{"compound": "orthorhombic GeHfIr", "space_group": "Pnma, orthorhombic", "system": "193Ir nuclear gamma resonance (NGR) spectrum", "method": "DFT (r2SCAN)", "quadrupole splitting (Ir) [mm/s]": -1.46, "field gradient Vzz (Ir) [×10²¹ V/m²]": -8.80, "field gradient's asymmetry (Ir)": 0.67}
{"compound": "orthorhombic Ag3AuPd2", "space_group": "Cmmm, orthorhombic", "system": "197Au nuclear gamma resonance (NGR) spectrum", "method": "DFT (r2SCAN)", "quadrupole splitting (Au) [mm/s]": 0.95, "field gradient Vzz (Au) [×10²¹ V/m²]": 8.98, "field gradient's asymmetry (Au)": 0.02}
{"compound": "tetragonal Ca2Ga7Ir", "space_group": "P-4m2, tetragonal", "system": "193Ir nuclear gamma resonance (NGR) spectrum", "method": "DFT (r2SCAN)", "quadrupole splitting (Ir) [mm/s]": -3.15, "field gradient Vzz (Ir) [×10²¹ V/m²]": -20.4, "field gradient's asymmetry (Ir)": 0.00}
{"compound": "orthorhombic IrPtSi2", "space_group": "Pmc21, orthorhombic", "system": "193Ir nuclear gamma resonance (NGR) spectrum", "method": "DFT (r2SCAN)", "quadrupole splitting (Ir) [mm/s]": 2.32, "field gradient Vzz (Ir) [×10²¹ V/m²]": 14.9, "field gradient's asymmetry (Ir)": 0.27}
{"compound": "tetragonal IrNiPt", "space_group": "P4/nmm, tetragonal", "system": "193Ir nuclear gamma resonance (NGR) spectrum", "method": "DFT (r2SCAN)", "quadrupole splitting (Ir) [mm/s]": 0.44, "field gradient Vzz (Ir) [×10²¹ V/m²]": 2.87, "field gradient's asymmetry (Ir)": 0.00}
{"compound": "tetragonal AuNa3O3", "space_group": "P42/mnm, tetragonal", "system": "197Au nuclear gamma resonance (NGR) spectrum", "method": "DFT (r2SCAN)", "quadrupole splitting (Au) [mm/s]": 2.34, "field gradient Vzz (Au) [×10²¹ V/m²]": 21.7, "field gradient's asymmetry (Au)": 0.29}
{"compound": "trigonal Au2Ga2LaY", "space_group": "P-3m1, trigonal", "system": "197Au nuclear gamma resonance (NGR) spectrum", "method": "DFT (r2SCAN)", "quadrupole splitting (Au) [mm/s]": 3.14, "field gradient Vzz (Au) [×10²¹ V/m²]": 29.6, "field gradient's asymmetry (Au)": 0.00}
{"compound": "LaY2Au2", "space_group": "P4/mbm", "system": "197Au Mössbauer spectrum", "method": "DFT (r2SCAN)", "quadrupole splitting (Au) [mm/s]": -2.39, "field gradient Vzz (Au) [×10²¹ V/m²]": -22.1, "field gradient's asymmetry (Au)": 0.33}